First-principles data

PBE run on lithium nitridoferrate(III) [#72] finished: magnetic moment = 0.15 μB per atom
PBEsol run on TaSnS4, sheet (remark: doubtful) finished: density of states within about 0.2 eV of the Fermi level = 0.213 states/eV per atom
PBE run on Ta2SiGe [#47] finished: density of states within about 0.2 eV of the Fermi level = 0.442 states/eV per atom, mean Fermi velocity = 7.285 10⁵ m/s
PBE+D3(BJ) run on SnReS4 [#187] finished: density of states within about 0.2 eV of the Fermi level = 0.381 states/eV per atom
PBE run on HfTiCN [#156] finished: density = 9.425 g/cm³, mean distance to the nearest neighbour = 2.209 Å, lattice constant a = 3.104 Å, lattice constant c = 5.327 Å, mean distance from the Ti site to its 6 nearest neighbours = 2.198 Å
r2SCAN+D3(BJ) run on BaAg2Pb [R-3m] finished: density of states within about 0.2 eV of the Fermi level = 0.286 states/eV per atom, mean Fermi velocity = 7.246 10⁵ m/s
revPBE run on NiAl6 [#63] finished: density of states within about 0.4 eV of the Fermi level = 0.426 states/eV per atom
PBE run on ScVPSb [P63mc], +1.12% shear strain between [0001] and [11-20] (remark: doubtful) finished: density of states within about 0.2 eV of the Fermi level = 0.336 states/eV per atom